First-principles data

unsupported (100) nanosheet comprising 5 cationic layers of orthorhombic Pca21-ZrO2, uncapped clean surfaces, c-axis polar
functional: HSE06 on r²SCAN+rVV10 geometries
remark: this method missed its lab check; it may have no barrier to the lower form; only metastable; the k-mesh can miss a band edge
ionisation energy (from the bulk band edge, mean of both faces): 8.52 eV

a free-standing (110) film of 8 cation layers cut from polar orthorhombic (Pca21) Hf0.5Zr0.5O2, polar axis c, Hf and Zr in alternate planes, 1×2 cell, bare
functional: r²SCAN+rVV10
remark: not checked against measurements; the k-mesh can miss a band edge
ionisation energy (mean of both faces): 5.84 eV
electron affinity (mean of both faces): 1.82 eV
calculated band gap (counting any surface states): 4.0 eV

slab model of the tetragonal HfO2 (101) surface (P42/nmc, free-standing, 5 cation layers), indexed with a = 3.6 Å, b = 3.6 Å, c = 5.2 Å, clean slab biaxially strained by +3%, symmetry fixed
functional: r²SCAN+rVV10
remark: the same calculation in HSE06 missed its lab check; keeps its phase only while its symmetry is held; the k-mesh can miss a band edge
ionisation energy (from the bulk band edge, mean of both faces): 7.45 eV